{"formula": "amorphous SiO2 with 1.4 free OH per nm²", "case": "ligand transfer O* + SiF4 → O-SiF3* + F*, which hands F to a top Si atom (originally bonded to 4 O), 1.45 nm² cell", "xc": "transition-state theory on r²SCAN+rVV10", "remark": "not checked against measurements; one patch of a glass that a learned potential made; the site is in a strained three-membered ring; the surface is metastable, as it has a lower form", "base-10 logarithm of the forward rate per unoccupied site in s⁻¹, from the gas at 1 Torr, 150 °C": -4.7, "base-10 logarithm of the forward rate per unoccupied site in s⁻¹, from the gas at 1 Torr, 250 °C": -3.6, "base-10 logarithm of the forward rate per unoccupied site in s⁻¹, from the gas at 1 Torr, 350 °C": -2.8, "log10 of the unimolecular rate constant in s⁻¹ at 150 °C, adsorbed state to transition state": 0.4, "log10 of the unimolecular rate constant in s⁻¹ at 250 °C, adsorbed state to transition state": 2.5, "log10 of the unimolecular rate constant in s⁻¹ at 350 °C, adsorbed state to transition state": 4.0}
{"formula": "hydrogen-terminated germanium (111) with one Ge-H bond per top-layer atom", "case": "etch step (*Ge)3GeH + N2O(g) → (*Ge)2GeH-O-*Ge + N2(g) (N2O inserting O into the Ge-Ge back bond), simulation box with 1.25 nm² in-plane area", "xc": "transition-state theory on RPBE//r²SCAN+rVV10", "remark": "r2SCAN+rVV10 missed its lab check on barriers; a lower path may exist", "log10 of the forward rate per vacant site (s⁻¹) from the gas at a reactant partial pressure of 1 Torr and 25 °C": -35.4, "log10 of the forward rate per vacant site (s⁻¹) from the gas at a reactant partial pressure of 1 Torr and 250 °C": -18.6, "log10 of the forward rate per vacant site (s⁻¹) from the gas at a reactant partial pressure of 1 Torr and 600 °C": -9.5}